Calculated properties

Calculations on H_i near the SiO2/4H-SiC interface, polar (0001) and (000-1) faces (1.5 Å into the amorphous SiO2 from interface 2, the C face, (000-1), of 4H-SiC against SiO2, bonded to 2 O at charge +1, bonded to 1 O at charge -1) with HISS (remark: one site in one model; includes a wider rearrangement of the stack; the H stays a proton, with its electrons on the stack's own atoms; not converged with the cell's size; its depth differs with its charge; the same calculation in HSE06 missed its lab check) yield a defect level (+1/-1) above EV of 4H-SiC of 2.12 eV.